Computed values

initially bare W(100), after adsorbing 5.0 F per nm², 0.80 nm² cell by r2SCAN+rVV10 (remark: from a provisional projection; r2SCAN+rVV10's magnetism here may be an artefact) -> mean ICOHP of the intact back bonds to W before the modification (surface W bonded to 1 F of the added atoms) -2.53 eV, mean ICOHP of the intact back bonds to W after the modification (surface W bonded to 1 F of the added atoms) -1.93 eV
SiH3N(CH3)2* → N(CH3)2* + SiH3* step on Si-terminated C54 TiSi2(111) at an Cl pre-coverage of 10.3 nm⁻², 1.36 nm² cell by optB88-vdW//rev-vdW-DF2 (remark: the same calculation in rev-vdW-DF2 missed its lab check on clean surfaces' barriers; the layer has a lower arrangement that the search missed; the barrier may be too high, as the path starts above the reactants' lowest state; the surface itself rearranges; counts from the reactant's rearranged layer; the top may be too high, as its layer is in a higher form than the reactant's; may include a further rebuilding of the surface; DFT didn't follow the whole path; it binds differently on the clean surface; the clean surface's value is doubtful) -> energy of the transition state less that on the clean surface, both relative to the gas 2.70 eV
alpha-quartz GeO2 in P3121, vacancy–P defect pair (VO–PGe), charge -1, C1 symmetry, local vibrational mode: the 2nd highest of 7, mainly a stretch of O-P by DFT (r2SCAN) (remark: its lab check passed, but had no case like this) -> isotope shift of the harmonic wavenumber (¹⁸O in place of ¹⁶O at an O 1.55 Å from the defect's P) -35.4 cm-1
monoclinic (P21/c) ZrO2 with Tm on 6.25% of the cation sites and compensating vacancies on 1.56% of the O sites, stress-free, one quasi-random Zr30Tm2O63 cell by DFT-LDA (remark: not checked against measurements; 4f levels left out) -> calculated band gap (counting any defect levels) 3.44 eV
HfC in Fm-3m, Sb in solid solution, rich limits set by the pure elements or spontaneous vacancies, ignoring other compounds by PBEsol on r2SCAN geometries (remark: not checked against measurements) -> equilibrium activation energy of diffusion as an interstitial, from its most stable site (Hf-rich) 9.40 eV, equilibrium activation energy of diffusion as an interstitial, from its most stable site (C-rich) 9.45 eV
B_Si in the vicinity of the Si4O5N2/Si(001) interface, 1.1 Å into the Si from interface 1 by TASK (remark: one site in one model; shallow levels aren't counted) -> stable charge with the Fermi level at the VBM of Si 1 e, stable charge with the Fermi level at the CBM of Si -1 e
CuAu-I ordered InGaAs2 in P-4m2, Cd on Ga's site, In and Ga in alternate (001) planes (the real alloy is mostly random), charge -1 by DFT (r2SCAN) (remark: such values missed their lab check; one k-point can split like atoms by about 0.3 eV) -> initial-state As 3d binding-energy shift from the perfect crystal (mean over 4 atoms 2.6 Å from the defect's centre) -0.56 eV
a free-standing (011) film of 8 cation layers cut from monoclinic (P21/c) HfO2, with 1 × (3 O replaced by 2 N) on each face per 37 Å² cell by HSE06 on r2SCAN+rVV10 geometries (remark: not checked against measurements; the k-mesh can miss a band edge) -> electron affinity (mean of both faces) 1.32 eV
baddeleyite (ZrO2), Ge–C defect pair (GeZr–CO), in its lowest form at each charge by hybrid DFT (HSE06) (remark: not checked against measurements) -> relaxation volume (charge -2, Fermi level at the valence band top) 6.0 Å³, relaxation volume (charge -2, Fermi level at the conduction band bottom) 7.1 Å³, slope of the formation energy with tensile biaxial strain in the (001) plane (charge -2, Fermi level at the valence band top) -124 meV/%, slope of the formation energy with tensile strain under uniaxial stress along [100] (charge -2, Fermi level at the valence band top) -154 meV/%
bare β-Mo2N(001), ordered monolayer of the amine C18H39N (R-NH2 → RNH2*, R = octadecyl) by optB88-vdW on rev-vdW-DF2 geometries (remark: not checked against measurements; r2SCAN+rVV10's magnetism here may be an artefact; the uncoated surface has a lower, rebuilt form; a small difference, which magnifies errors) -> reaction energy per added molecule (on going from 3.69 to 5.54 per nm², negative if favourable) -2.7 eV
amorphous Ga-Zn oxide (Ga:Zn = 5:1), O atom (bonded to 2 Ga and 1 Zn; 3.57 Å from the defect) at interstitial H (charge -1; as a hydroxyl; nearest metals Ga at 2.3 Å, Ga at 2.6 Å, Ga at 2.7 Å, Zn at 3.0 Å and Ga at 3.2 Å) by HSE06 on r2SCAN geometries (remark: such values missed their lab check; a learned potential made the glass; metals trap two of the electrons; includes a lasting rearrangement of the glass) -> quadrupole coupling C_Q of ¹⁷O 5.78 MHz
gaseous ICN, name: cyanogen iodide by G0W0@ωB97X-D3(BJ)//ωB97X-D3(BJ) (remark: not checked against measurements) -> binding energy of occupied level 5 (counted from the highest, with levels of like energy grouped) 24.0 eV, binding energy of occupied level 6 (counted from the highest, with levels of like energy grouped) 28.7 eV
gaseous CH2=CF, name: 1-fluorovinyl radical by binary-encounter-Bethe (BEB) theory on G0W0 levels//ωB97X-D3(BJ) (remark: this method missed its lab check) -> peak total electron-impact ionization cross section 5.53 Å²
non-crystalline In–Ga–Zn oxide with [In]:[Ga]:[Zn] = 5:1:6, O atom (bonded to 2 In and 2 Zn; 3.42 Å from the defect) at an O vacancy with one H 2.5 Å away (charge -1; as H on metal; the missing O was bonded to 2 In and 2 Zn; the metals nearest to the vacant site are In at 1.6 Å, In at 1.9 Å, In at 2.5 Å, Zn at 2.5 Å and Zn at 2.8 Å) by DFT (r2SCAN) (remark: not checked against measurements; a learned potential made the glass; it may ionize in a larger cell; metals trap two of the electrons, and in HSE06 such forms are almost never as stable as charge +1; includes a lasting rearrangement of the glass; without the cell's charged background, about 0.2 eV higher per unit of positive charge; with the core hole its sign may differ) -> initial-state O 1s binding-energy shift (relative to its element's mean in the defect-free film) 0.10 eV, initial-state O 1s binding-energy shift (relative to the same atom without the defect) -0.05 eV
initially bare α-Al2O3(1-102) with 1.6 × 10¹⁴ O atoms/cm² each replaced by 2 F, reaction O(surface) + F2(g) → 2 F(surface) + 1/2 O2(g), 1.22 nm² cell by r2SCAN+rVV10 (remark: not checked against measurements; a rebuilt layer, which a real surface needn't reach) -> mean reaction energy (from zero up to this coverage) -5.36 eV
bare, unpassivated (101) surface of the anatase polymorph of TiO2, C atom (in C9H21O3Ti; bonded to 3 H and C; one of 6 alike) of the adsorbed product of the step Ti(OiPr)4 → Ti(OiPr)3* + OiPr*, coverage 0.86 per nm² by r2SCAN ΔSCF on r2SCAN+rVV10 geometries (remark: not checked against measurements; the product may have lower forms) -> core-level C 1s binding-energy shift (relative to C bonded to 3 H and C in gaseous Ti(OiPr)4) 0.16 eV, initial-state part of the C 1s shift (relative to C bonded to 3 H and C in gaseous Ti(OiPr)4) 1.23 eV, final-state (screening) part of the C 1s shift (relative to C bonded to 3 H and C in gaseous Ti(OiPr)4) -1.07 eV
the reaction RhCl(PF3)2* → RhCl(PF3)* + PF3* on Rh(211) precovered with 11.2 B per nm², 1.78 nm² cell by harmonic transition-state theory on RPBE//rev-vdW-DF2 (remark: the surface itself rearranges; a bond is so stretched that an adsorbate may be little more than its pieces; it may split as it lands; may be too fast, as any rise to the separated fragments isn't counted) -> log10 of the forward rate constant in s⁻¹ (200 °C) 11.2, log10 of the forward rate constant in s⁻¹ (300 °C) 11.4, log10 of the forward rate constant in s⁻¹ (400 °C) 11.5
AsH3/bixbyite-In2O3(111) (clean surface), coverage 0.56 per nm², intact by r2SCAN+rVV10 (remark: not checked against measurements; at best metastable, as a reacted form is lower in r2SCAN+rVV10) -> adsorption energy (negative if bound) -0.61 eV
β-Ga2O3 in C2/m, Sr replacing Ga (SrGa), charge 0, spin 1/2, on the Ga site with 6 O at a mean 2.00 Å, about C1 symmetry, nucleus: Ga with 6 O at 1.93 to 2.06 Å, 4.1 Å from the atom with the most spin by r2SCAN on HSE06 geometries (remark: a lower, rearranged state exists; the isotropic part lacks core polarization; in a test radical the isotropic part was over 25% off the all-electron value) -> isotropic ⁶⁹Ga hyperfine coupling a -32.8 MHz, axial ⁶⁹Ga hyperfine coupling b (A∥ = a + 2b) 1.92 MHz
amorphous In-Zn-O with In:Zn = 2:1, O atom (bonded to 3 In; to 3 In and 1 Zn without the defect; 2.39 Å from the defect) at interstitial H (charge -1; as H on metal; nearest metals In at 1.7 Å, Zn at 1.8 Å, In at 2.1 Å, In at 3.3 Å and In at 3.4 Å) by DFT (r2SCAN) (remark: not checked against measurements; a learned potential made the glass; usually not the lowest form at this charge; without the cell's charged background, about 0.2 eV higher per unit of positive charge; with the core hole its sign may differ) -> initial-state O 1s binding-energy shift (relative to its element's mean in the defect-free film) -0.29 eV, initial-state O 1s binding-energy shift (relative to the same atom without the defect) -0.47 eV
a bilayer of GaSe-type GaInS2 (S-Ga-In-S from the bottom) on HfSe2 in AbC AbbA stacking, sites lettered from the bottom, anions in capitals, strained to a common lattice by rev-vdW-DF2 (remark: not checked against measurements) -> valence band maximum relative to the vacuum above -6.018 eV, conduction band minimum relative to the vacuum above -5.534 eV
gas-phase dissociation Nb(NMe2)5⁺ → Nb(NMe2)4 + NMe2⁺ (rearranged) by ωB97M-V//ωB97X-D3(BJ) (remark: not checked against measurements) -> dissociation energy at 0 K 1.67 eV
amorphous Ga-Zn-O with Ga:Zn = 1:1, O atom (of a hydroxyl; neighbours Ga at 1.90 Å (which has 5 O), Zn at 2.02 Å (4 O); H at 0.973 Å; 0.97 Å from the defect) at interstitial H (charge +1; as a hydroxyl; nearest metals Ga at 2.4 Å, Ga at 2.4 Å, Zn at 2.5 Å, Zn at 2.6 Å and Zn at 2.9 Å) by DFT (r2SCAN) (remark: such values missed their lab check; a learned potential made the glass) -> quadrupole coupling C_Q of ¹⁷O -5.57 MHz, field-gradient asymmetry η 0.84
reaction Ru(C6H6)(tmm)* → Ru(C6H6)* + tmm* on Ru(0001) precovered with 7.5 CO per nm², 1.59 nm² cell, tmm: trimethylenemethane by RPBE//rev-vdW-DF2 (remark: the path may rise further; only an estimate, as no saddle converged) -> energy of the transition state relative to the gas-phase reactant 6.35 eV
amorphous In-Ga-Zn oxide (In:Ga:Zn = 1:1:2), In atom (neighbours O at 2.05, 2.11, 2.17, 2.25, 2.27 and 2.55 Å; nearest metal Zn at 3.14 Å; 2.74 Å from the defect) at interstitial H (charge +1; as a hydroxyl; nearest metals Zn at 2.4 Å, In at 2.6 Å, In at 2.7 Å, Zn at 2.9 Å and Zn at 3.0 Å) by HSE06 on r2SCAN geometries (remark: such values missed their lab check, which had only other elements; a learned potential made the glass) -> quadrupole coupling C_Q of ¹¹⁵In -356 MHz, field-gradient asymmetry η 0.83
Si40O70 model of amorphous SiOₓ with x = 1.75, reaction Si-Si + HBr → Si-Br + H-Si of one molecule with one Si-Si bond, at one 2.32 Å bond picked for a low transition state, with the attacked Si bonded to 3 O and 1 Si, and the leaving Si to 3 O and 1 Si at angles of 104°, 114° and 115° to the bond by PBE0-D3(BJ) on r2SCAN+rVV10 geometries (remark: barely checked against measurements; the glass is a bond-switching model; other bonds change too; probably about 0.2 eV too low, to judge by coupled cluster on molecules) -> transition-state energy (relative to the free gas and the empty glass) 0.91 eV, activation barrier (from the molecule's lowest state beside the bond) 1.34 eV
bare TiN(100), reacted SiMeCl3 (split into CH3Cl2Si (on Ti) and Cl (on Ti)), coverage 0.86 per nm² by r2SCAN on r2SCAN+rVV10 geometries (remark: other products may be lower) -> work function with the adsorbate 3.92 eV
amorphous Ga-Zn oxide (Ga:Zn = 2:1), Ga atom (bonded to 4 O; 2.52 Å from the defect) at an O vacancy (charge 0; the missing O was bonded to 2 Ga and 1 Zn; nearest metals Ga at 1.6 Å, Zn at 1.8 Å, Ga at 2.3 Å, Ga at 2.5 Å and Zn at 3.4 Å) by LAK on r2SCAN geometries (remark: such values missed their lab check; a learned potential made the glass) -> quadrupole coupling C_Q of ⁷¹Ga 14.3 MHz
gaseous W(NH2)Cl5 by ωB97X-D3(BJ) -> dipole moment 3.70 D
hydroxylated (101) face of α-cristobalite SiO2 with 4.9 OH nm⁻² present as single silanols, band of the O-H stretch of OH bonded to Si (one mode per cell) at the reacting site before the step O-SiMe3* + SiH2(NEt2)2 → O-SiH2(NEt2)* + SiMe3(NEt2) (earlier: SiMe3(NMe2) binds at O-H and loses NMe2 as HNMe2), 1.6 nm² cell by rev-vdW-DF2 (remark: not checked against measurements) -> infrared intensity (per cell, field normal to the surface) 27 km/mol
(0001) surface of β-Si3N4 with NH2 and NH coverages of 6.0 and 6.0 nm⁻², Cl atom (in a molecule with no bond to the surface; bonded to Cl; accepting an H bond from N) of intact adsorbed Cl2, coverage 0.67 per nm² by PBEsol ΔSCF on r2SCAN+rVV10 geometries (remark: its lab check passed, but had no case like this; less sure, as electrons probably drifted into a level that the hole pulls down; a charge-transfer final state, so the main line may lie higher) -> core-level Cl 2p3/2 binding energy (from the vacuum level of the adsorbate-free surface, calibrated to one measured line) 203.49 eV
CaF2 in Fm-3m, vacancy of F next to a vacancy of F, charge 0, atom: Ca with 6 F at 2.34 to 2.35 Å, 2.4 Å from the defect by PBEsol ΔSCF on r2SCAN geometries (remark: such values missed their lab check, which had only other elements; less sure, as charge may have moved towards the hole) -> core-level Ca 2p binding-energy shift (relative to the perfect crystal) -1.44 eV